compound, system, theory, remark, top of the ALD temperature window over a 50 to 400 °C sweep [°C]
"thermal ALD of Ru on Ru(0001) from Ru(CH2CHCHCH2)(CO)3, then O3, then H2", "doses: 10 Pa for 2 s then 100 Pa for 10 s then 100 Pa for 10 s, with 5 s purges", a mean-field microkinetic model on RPBE//rev-vdW-DF2 (worse than guessing on published processes), "this model missed its lab check; the precursor already loosens a ligand as it lands; the model has no sink for the precursor's carbon, so any that stays limits growth; no sign that the precursor is stable", 400